{"compound": "Nb3 Ni12 Ti1", "space_group": "Pmm2", "method": "r2SCAN meta-GGA", "E_form [eV per atom]": -0.31}
{"compound": "Li1 Ni1 Sb2", "space_group": "P-3m1", "method": "r2SCAN meta-GGA", "E_form [eV per atom]": -0.38}
{"compound": "Ir2 Sb1 Sn1", "space_group": "Pmc2_1", "method": "r2SCAN+rVV10", "E_form [eV per atom]": -0.27}
{"compound": "La2 O2 Se1", "space_group": "P-3m1", "method": "r2SCAN+rVV10", "E_form [eV per atom]": -3.43}
{"compound": "Aurivillius-phase CaBi2Ta2O9", "space_group": "Cmc2_1", "method": "r2SCAN+rVV10", "E_form [eV per atom]": -2.66}
{"compound": "ZrVZn", "space_group": "I4/mmm", "method": "r2SCAN+rVV10", "E_form [eV per atom]": -0.08}
{"compound": "Hf4 Hg1 N3", "space_group": "P6_3/mmc", "method": "r2SCAN meta-GGA", "E_form [eV per atom]": -1.47}
{"compound": "CoTe2", "space_group": "P-3m1", "observed": "CoTe2 (Pnnm): formation enthalpy = -19.5 kcal/mol (measured at 603-723 K, corrected to 298 K with estimated heat capacity change, emf cell)", "method": "r2SCAN+rVV10", "E_form [eV per atom]": -0.17}
{"compound": "Cu1 Ge3 Y2", "space_group": "Fmmm", "method": "r2SCAN+rVV10", "E_form [eV per atom]": -0.76}
{"compound": "Sb1 Sn1 Te3", "space_group": "P2_1/m", "method": "r2SCAN+rVV10", "E_form [eV per atom]": -0.17}
{"compound": "Pd5 Sb1 Tb1", "space_group": "P4/mmm", "method": "r2SCAN meta-GGA", "E_form [eV per atom]": -0.73}
{"compound": "CaBi2O5", "space_group": "Pbca", "method": "r2SCAN meta-GGA", "E_form [eV per atom]": -1.67}
{"compound": "Ta2Mn3Si", "space_group": "P63/mmc", "method": "r2SCAN meta-GGA", "E_form [eV per atom]": -0.35}
{"compound": "LaNiBi2", "space_group": "P4/nmm", "method": "r2SCAN meta-GGA", "E_form [eV per atom]": -0.62}
{"compound": "Cu28 La3 Lu1 O48", "space_group": "Fm-3", "method": "r2SCAN+U", "E_form [eV per atom]": -0.97}
{"compound": "Cr1 Ge2 S14 Y6", "space_group": "P1", "method": "r2SCAN+rVV10", "E_form [eV per atom]": -1.79}